Calculated properties

We ran r²SCAN+rVV10 on the (110) surface of CuN3 (space group I41/amd) (ending in N over CuN) and found that its scalar surface stress ½ Tr f (positive if tensile) is 0.4 N/m. When the (111) face of triclinic CuC$_{2}$S$_{2}$O$_{6}$F$_{6}$ (copper(II) trifluoromethanesulfonate) (space group P$\bar{1}$) (CS termination above OF) is calculated with r²SCAN+rVV10, the scalar surface stress ½ Tr f (positive if tensile) is 0.4 N/m. When a tetragonal Zr$_{3}$ZnIn$_{2}$(103) slab (space group P4/mmm) (Zr termination above ZrZnIn$_{2}$) is calculated with r2SCAN, the scalar surface stress ½ Tr f (positive if tensile) is 1.7 N/m. When a tetragonal VAuAl(100) slab (space group P4/nmm) (VAuAl termination above VAuAl) is calculated with r2SCAN, the scalar surface stress ½ Tr f (positive if tensile) is 1.0 N/m. We ran r2SCAN on the (100) surface of CaPtIn2 (space group Cmcm) (ending in CaPtIn2 over CaPtIn2) and found that its scalar surface stress ½ Tr f (positive if tensile) is 1.0 N/m. We ran r2SCAN on an orthorhombic Sc$_{3}$GeS$_{2}$(001) slab (space group Immm) (ScS termination above ScGe) and found that its scalar surface stress ½ Tr f (positive if tensile) is 0.4 N/m. When the (01-12) surface of SnVO2 (space group R-3m) (ending in O over SnV) is calculated with r2SCAN, the scalar surface stress ½ Tr f (positive if tensile) is 0.6 N/m. When the (101) surface of Eu4As2O (space group I4/mmm) (ending in half a plane of EuO over Eu) is calculated with r²SCAN+rVV10, the scalar surface stress ½ Tr f (positive if tensile) is 0.8 N/m. When a monoclinic Cu$_{2}$Ru$_{3}$O$_{8}$(42$\bar{1}$) slab (space group C2/m) (Cu termination above Ru$_{3}$O$_{8}$) is calculated with r2SCAN, the scalar surface stress ½ Tr f (positive if tensile) is 1.5 N/m. We ran r2SCAN on an orthorhombic ScGa$_{2}$(010) slab (space group Cmmm) (Ga termination above Sc) and found that its scalar surface stress ½ Tr f (positive if tensile) is 2.5 N/m. When a cubic Li$_{2}$AuGe(110) slab (space group F$\bar{4}$3m) (Li$_{2}$AuGe termination above Li$_{2}$AuGe) is calculated with r2SCAN, the scalar surface stress ½ Tr f (positive if tensile) is -0.1 N/m. When the (100) surface of Cd2ZnO3 (space group Imm2) (ending in Cd2ZnO3 over Cd2ZnO3) is calculated with r2SCAN, the scalar surface stress ½ Tr f (positive if tensile) is -0.6 N/m. When a tetragonal Nb$_{21}$S$_{8}$(110) slab (space group I4/m) (half a plane of Nb termination above Nb and S) is calculated with r2SCAN, the scalar surface stress ½ Tr f (positive if tensile) is 0.8 N/m. When a tetragonal MnPt$_{8}$(110) slab (space group I4/mmm) (3 Pt termination above MnPt$_{2}$) is calculated with r2SCAN, the scalar surface stress ½ Tr f (positive if tensile) is 2.8 N/m. We ran r2SCAN on an orthorhombic TiCoNiIr(111) slab (space group Pmmm) (TiCoNiIr termination above TiCoNiIr) and found that its scalar surface stress ½ Tr f (positive if tensile) is 2.0 N/m. We ran r2SCAN on the (10-10) surface of ThAu2 (space group P6/mmm) (ending in Au over Th) and found that its scalar surface stress ½ Tr f (positive if tensile) is 1.7 N/m.